According to PBE, a Pd$_\text{Ni}$ center in Ni (1/27 substitution) has a substitution energy of 0.24 eV. According to PBE+D4, a Zn$_\text{Ga}$ center in ordered In$_{0.5}$Ga$_{0.5}$Se (R3m, no. 160) (1/7 substitution) (remark: doubtful: it includes the strain energy of another functional's geometry) has a substitution energy of 0.43 eV. At the SevenNet-l3i5 (machine-learned potential) level, an In$_\text{Ge}$ center (next to 4 Ge) in ordered Ge$_{0.75}$Si$_{0.25}$ (R3m, no. 160) (1/21 substitution) shows a substitution energy of 0.55 eV. According to PBEsol, As substituting for Si (3-fold site) in WRuSi (P31m) (1 in 9) has a substitution energy of 1.04 eV. At the PBEsol level, a Pb$_\text{Bi}$ center in a sheet of BiSbS$_3$ (1/4 substitution) shows a substitution energy of 0.45 eV. At the PBE+D3(BJ) level, a Hg$_\text{Ga}$ center (next to 1 Ga and 3 Se) in ordered GaSe$_{0.5}$S$_{0.5}$ (P-6m2, no. 187) (1/16 substitution) shows a substitution energy of 1.75 eV. At the LAK level, Ni substituting for Co in fluorite-type CoSi2 (Fm-3m) (1 in 8) (remark: doubtful: it includes the strain energy of another functional's geometry) shows a substitution energy of -0.40 eV. At the r2SCAN+rVV10 level, vanadium at the Mo position (next to 6 S) in MoSSe (P-6m2, no. 187) (1/8 substitution) (remark: doubtful: it includes the strain energy of another functional's geometry) shows a substitution energy of -0.10 eV. At the PW91 level, a B$_\text{C}$ center (next to 1 Nb and 3 Si) in NbSi$_2$C$_3$ (P3m1, no. 156) (1/12 substitution) (remark: doubtful: it includes the strain energy of another functional's geometry) shows a substitution energy of 0.96 eV. According to AM05, a Cu$_\text{Si}$ center (next to 2 Co and 2 Ni) in CoNi$_2$Si$_6$ (Immm, no. 71) (1/24 substitution) (remark: doubtful: it includes the strain energy of another functional's geometry) has a substitution energy of 0.90 eV. According to r2SCAN, Ge substituting for P (site 8 of 8) in In3Al5P8 (Cm) (1 in 16) (remark: doubtful: it includes the strain energy of another functional's geometry) has a substitution energy of 2.15 eV. At the r2SCAN level, an Al$_\text{Ge}$ center (site 2 of 2) in alpha-Ge$_3$N$_4$ (1/12 substitution) (remark: doubtful: it includes the strain energy of another functional's geometry) shows a substitution energy of -0.99 eV. At the SevenNet-0 (machine-learned potential) level, a B$_\text{N}$ center (site 1 of 2) in Hf$_4$CN$_3$ (R-3m, no. 166) (1/12 substitution) shows a substitution energy of 2.22 eV. According to PBE, Ga substituting for Sn in HfSnS4 (Imma) (1 in 4) (remark: doubtful: it includes the strain energy of another functional's geometry) has a substitution energy of 0.60 eV. At the PBE level, an As$_\text{P}$ center in LaIrP (I4$_1$md, no. 109) (1/10 substitution) (remark: doubtful: it includes the strain energy of another functional's geometry) shows a substitution energy of 0.43 eV. At the SevenNet-l3i5 (machine-learned potential) level, a Te$_\text{As}$ center (site 2 of 2) in ordered GaSb$_{0.5}$As$_{0.5}$ (Pmm2, no. 25) (1/6 substitution) shows a substitution energy of 0.14 eV.